First-principles data

Formula, Symmetry, System, Method, Remark, Result
BiLi2NaBr6, "R3, #146", -, DFT (r2SCAN), -, unit-cell parameter a 7.104 Å; cell length c 19.39 Å
AuCsTe, "Pmma, #51", "(001) surface plane, 14.5 Å film", HSE03+SOC, -, theoretical minimum vertical band gap 1.615 eV
LiCuIn2S4, I-4, -, GW (G0W0@r2SCAN), -, theoretical largest spacing between adjacent energy levels near the Fermi level 1.456 eV; theoretical energy of the lowest unoccupied state relative to the highest occupied state 1.456 eV
SnPb4GeBr12, "C2/m, #12", -, rVV10, doubtful: the cell and its end members may not have kept one structure, mixing energy relative to Pb2SnBr6 and Pb2GeBr6 in the R-3m structure -0.588 meV/atom
Pd2Au3Cu, C2/m, "neutral Pd vacancy (site 3 of 3), 36-atom cell, from the pure elements", SevenNet-0 (machine-learned potential), -, ΔEf 0.73 eV
Zn4PdPt5, "P4/mmm, #123", "(110) surface plane, 7.9 Å film", DFT (r2SCAN), -, DOS within ~0.2 eV of EF 0.477 states/eV per atom
scandium niobate, "C2/c, #15", -, MACE-MPA-0 (machine-learned potential), -, average volume per atom 11.5 Å3/atom
Cu2AgCa2, "C2/c, #15", "(010) surface plane, 5.6 Å film", r2SCAN+D3(BJ), -, E_vac − EF 3.06 eV
CuGePSe, R3m, -, hybrid DFT (HSE06), -, DOS within ~0.4 eV of EF 0.061 states/eV per atom
BiKTe2, "R-3m, #166", "(11-20) surface plane, 4.5 Å film", hybrid DFT (HSE06), -, theoretical bandgap energy 2.25 eV
GaSc2Y3Se6, "Cm, #8", -, MACE-MPA-0 (machine-learned potential), -, polycrystalline transverse sound velocity 2.549 km s⁻¹; Debye temperature derived from elastic moduli 295.2 K
Al3Ru4W, "I4/mmm, #139", "(100) surface plane, 4.2 Å film", DFT (r2SCAN), -, E_vac − EF 4.78 eV
RuBiO4, Cmcm, -, hybrid DFT (HSE06), -, theoretical bandgap energy 0.00 eV
Heusler AlCu2Sc, -, "(110) surface plane, 4.3 Å film", rVV10, doubtful: it includes the strain energy of another functional's geometry, surface energy γ 1.54 J m-2
Ag4Zr, "Immm, #71", -, HISS, -, theoretical bandgap energy 0.00 eV
Cu5U, "F-43m, #216", "Cu_{U}^0 center, 24-atom cell", hybrid DFT (HSE06), "doubtful: the cells may be in different spin or electronic states, so their differences needn't come from the stated change", net magnetic moment of the simulation cell (spin only) 6.929 Bohr magnetons
WVMo2Se8, Cm, -, rev-vdW-DF2, -, formation enthalpy -0.65 eV atom⁻¹
ordered Mg0.25Zn0.75O, "P2_1/m, #11", "V_{Zn}^0 center (site 1 of 3), 32-atom cell, from the pure elements", r2SCAN-L, doubtful: it includes the strain energy of another functional's geometry, ΔEf 4.35 eV
CsPS3, Immm, -, DFT (r2SCAN), -, incompressibility 9 GPa
TiTe4, -, "(110) thin film, about 14 Å thick", DFT-PBEsol, -, theoretical bandgap energy 0.00 eV
SnTi3N, "Cmcm, #63", "W_{Ti} center (15-fold site), 1 in 18", DFT (r2SCAN), -, DOS within ~0.4 eV of EF 0.605 states/eV per atom
WIr2Al8, Immm, "(001) surface, 16.5 Å film", DFT (r2SCAN), -, DOS within ~0.2 eV of EF 0.334 states/eV per atom
Pd7MgSb2As2, "C2/m, #12", -, DFT-PBEsol, doubtful: it relaxed to a cell whose proportions differ from the given one's by over 8%, formation enthalpy -0.39 eV atom⁻¹
Hf5Te4, "I4/m, #87", "(110) surface plane, 7.5 Å film", rev-vdW-DF2, -, theoretical bandgap energy 0.00 eV